Computed values

Task: estimate the LC-ωPBE-D3(BJ)/SMD//B3LYP-D4 result for the aqueous oxidation of the Si-H bond of SiH2(GeH3)-H (a cluster model of SiGe) by HO2⁻ (3 further explicit waters, etchant at 1 mol/L, multistep oxidation) (remark: this method missed its lab check).
Answer: Gibbs free energy barrier at 25 °C (largest rise from the reactants or any preceding minimum) 106.3 kJ mol⁻¹ and log10 of the per-bond transition state theory rate in s⁻¹ at 25 °C in 1 M etchant -5.8

Task: estimate the LC-ωPBE-D3(BJ)/SMD//B3LYP-D4 result for the aqueous Si(OH)₃-NHSi(CH₃)₃ + F⁻ reaction (Si–N cleavage, SiCN cluster model) (3 further explicit waters, etchant at 1 mol/L, an alternative to the lowest path found, associative path) (remark: this method missed its lab check; ωB97M-V's Si-N barriers are far below those from measured etch rates).
Answer: Gibbs free energy barrier at 25 °C (largest rise from the reactants or any preceding minimum) 84.4 kJ mol⁻¹

Task: estimate the ωB97M-V/SMD//B3LYP-D4 result for the aqueous cleavage of the Si-Si bond of Si(BH3⁻)(SiH3)(OH)-SiH3 (a cluster model of silicon with boron) by water (3 further explicit waters, in pure water, an alternative to the lowest path found, direct path with no adduct) (remark: this method missed its lab check).
Answer: Gibbs free energy barrier at 25 °C (largest rise from the reactants or any preceding minimum) 120.4 kJ mol⁻¹

Task: estimate the DLPNO-CCSD(T)/CBS//B3LYP-D4 plus ωB97M-V/SMD solvation result for hydrolysis of the Si–N bond in the silicon nitride cluster model Si(NH₂)₃-NHSiH₃ by water in aqueous solution (3 further explicit waters, in pure water, associative path) (remark: this method missed its lab check; ωB97M-V's Si-N barriers are far below those from measured etch rates).
Answer: Gibbs free energy barrier at 25 °C (largest rise from the reactants or any preceding minimum) 85.9 kJ mol⁻¹ and log10 of the reaction rate per bond in 1/s from the Eyring equation for pure water at 25 °C -2.3

Task: estimate the LC-ωPBE-D3(BJ)/SMD//B3LYP-D4 result for the aqueous reaction between HF and SiHF₂-H that breaks the Si–H bond (3 further explicit waters, etchant at 1 mol/L, associative path) (remark: this method missed its lab check).
Answer: Gibbs free energy barrier at 25 °C (largest rise from the reactants or any preceding minimum) 59.4 kJ mol⁻¹ and log10 of the per-bond transition state theory rate in s⁻¹ at 25 °C in 1 M etchant 2.4

Task: estimate the ωB97M-V/SMD//B3LYP-D4 result for the aqueous cleavage of the Ta-O bond of TaO(OH)2-OTaO(OH)2 (a cluster model of Ta2O5) by NH3 (3 further explicit waters, etchant at 1 mol/L, a path on which the metal first binds the new group) (remark: this method missed its lab check; the metal has fewer neighbors than in many solids, so may react far more easily than its film; the metal may hold too few waters; ωB97M-V's barriers on metals are below measured ones; forms with a further bridge, which can be much lower, were left out).
Answer: Gibbs free energy barrier at 25 °C (largest rise from the reactants or any preceding minimum) 67.4 kJ mol⁻¹ and log10 of the per-bond transition state theory rate in s⁻¹ at 25 °C in 1 M etchant 1.0

Task: estimate the ωB97M-V/C-PCM//B3LYP-D4 result for the aqueous cleavage of the Si-O bond of Si(OH)2F-OSi(OH)3 (a cluster model of SiO2) by HF2⁻ (3 further explicit waters, etchant at 1 mol/L, associative path) (remark: this method missed its lab check).
Answer: Gibbs free energy barrier at 25 °C (largest rise from the reactants or any preceding minimum) 30.2 kJ mol⁻¹ and log10 of the per-bond transition state theory rate in s⁻¹ at 25 °C in 1 M etchant 7.5

Task: estimate the ωB97M-V/SMD//B3LYP-D4 result for the aqueous cleavage of the Si-H bond of Si(OSiH3)3-H (a cluster model of silicon's native oxide) by NH2O⁻ (3 further explicit waters, etchant at 1 mol/L, associative path) (remark: this method missed its lab check).
Answer: Gibbs free energy barrier at 25 °C (largest rise from the reactants or any preceding minimum) 55.2 kJ mol⁻¹, log10 of the per-bond transition state theory rate in s⁻¹ at 25 °C in 1 M etchant 3.1 and log_10 of the per-bond second-order Eyring rate constant (M⁻¹ s⁻¹) at 25 °C in the dilute limit 5.6

Task: estimate the PBE0-D3(BJ)/SMD//B3LYP-D4 result for the attack of OH⁻ on Si(OH)₃-OTi(OH)₃ (a cluster representing titanium silicate) that breaks the Si–O bond in water (3 further explicit waters, etchant at 1 mol/L, associative path) (remark: this method missed its lab check; the metal has fewer neighbors than in many solids, so may react far more easily than its film; the metal may hold too few waters; forms with a further bridge, which can be much lower, were left out).
Answer: Gibbs free energy barrier at 25 °C (largest rise from the reactants or any preceding minimum) 79.1 kJ mol⁻¹ and log10 of the per-bond transition state theory rate in s⁻¹ at 25 °C in 1 M etchant -1.1

Task: estimate the DLPNO-CCSD(T)/CBS//B3LYP-D4 plus ωB97M-V/SMD solvation result for the cleavage of the Si-N bond in Si(NH₂)F₂-N(SiH₃)₂ (a Si3N4 model cluster) by aqueous F⁻ (3 further explicit waters, etchant at 1 mol/L, associative path) (remark: this method missed its lab check; probably overstates the barrier, as another protonated group would leave first; ωB97M-V's Si-N barriers are far below those from measured etch rates).
Answer: Gibbs free energy barrier at 25 °C (largest rise from the reactants or any preceding minimum) 76.4 kJ mol⁻¹ and log10 of the per-bond transition state theory rate in s⁻¹ at 25 °C in 1 M etchant -0.6

Q: What does ωB97M-V/C-PCM//B3LYP-D4 give for the Ga-O bond-breaking reaction in aqueous etching of Ga silicate by the F⁻ ion (cluster model Ga(OH)₂(H₂O)-OSi(OH)₃) (3 further explicit waters, etchant at 1 mol/L, a path on which the metal first binds the new group) (remark: this method missed its lab check; the metal has fewer neighbors than in many solids, so may react far more easily than its film; the metal may hold too few waters; ωB97M-V's barriers on metals are below measured ones; forms with a further bridge, which can be much lower, were left out)?
A: The Gibbs free energy barrier at 25 °C (largest rise from the reactants or any preceding minimum) is 53.6 kJ mol⁻¹ and the log10 of the per-bond transition state theory rate in s⁻¹ at 25 °C in 1 M etchant is 3.4.

Q: What does ωB97M-V/SMD//B3LYP-D4 give for the aqueous cleavage of the Si-N bond of Si(NH2)2-NH in the ring Si(NH2)2NH(SiH2NH)2 (a cluster model of silicon nitride) by HF with H3O⁺ (3 further explicit waters, etchant at 1 mol/L, its parts already together, associative path) (remark: this method missed its lab check; probably overstates the barrier, as another protonated group would leave first; another path, with a much lower barrier, may be taken instead; ωB97M-V's Si-N barriers are far below those from measured etch rates)?
A: The Gibbs free energy barrier at 25 °C (largest rise from the reactants or any preceding minimum) is 25.5 kJ mol⁻¹ and the log10 of the Eyring rate constant per bond (s⁻¹) at 25 °C and 1 M preassociated etchant is 8.3.

Q: What does DLPNO-CCSD(T)/CBS//B3LYP-D4 plus ωB97M-V/SMD solvation give for Ge–O hydrolysis of SiGe oxide by liquid water (cluster model: Ge(OH)₃-OSiH₃) (3 further explicit waters, in pure water, associative path) (remark: this method missed its lab check)?
A: The Gibbs free energy barrier at 25 °C (largest rise from the reactants or any preceding minimum) is 72.1 kJ mol⁻¹ and the log10 of the reaction rate per bond in 1/s from the Eyring equation for pure water at 25 °C is 0.2.

Task: estimate the ωB97M-V/SMD//B3LYP-D4 result for the Si–O bond-breaking reaction of the SiO₂ model cluster Si(OSiH₃)(OH)₂-OSiH₃ with AcOH in water (3 further explicit waters, etchant at 1 mol/L, associative path) (remark: this method missed its lab check).
Answer: Gibbs free energy barrier at 25 °C (largest rise from the reactants or any preceding minimum) 77.6 kJ mol⁻¹, log10 of the per-bond transition state theory rate in s⁻¹ at 25 °C in 1 M etchant -0.8 and log_10 of the per-bond second-order Eyring rate constant (M⁻¹ s⁻¹) at 25 °C in the dilute limit -0.8

Q: What does DLPNO-CCSD(T)/CBS//B3LYP-D4 plus ωB97M-V/SMD solvation give for the aqueous cleavage of the Si-O bond of Si(OH)3-OC2H5 (a cluster model of deposited SiO2) by F⁻ (3 further explicit waters, etchant at 1 mol/L, associative path) (remark: this method missed its lab check)?
A: The Gibbs free energy barrier at 25 °C (largest rise from the reactants or any preceding minimum) is 77.8 kJ mol⁻¹ and the log10 of the per-bond transition state theory rate in s⁻¹ at 25 °C in 1 M etchant is -0.8.

Task: estimate the DLPNO-CCSD(T)/CBS//B3LYP-D4 plus ωB97M-V/SMD solvation result for Si-O bond breaking by liquid water in a cluster model of HSQ (SiH(OH)₂-OSiH₃) (3 further explicit waters, in pure water, associative path) (remark: this method missed its lab check).
Answer: Gibbs free energy barrier at 25 °C (largest rise from the reactants or any preceding minimum) 93.9 kJ mol⁻¹ and log10 of the reaction rate per bond in 1/s from the Eyring equation for pure water at 25 °C -3.7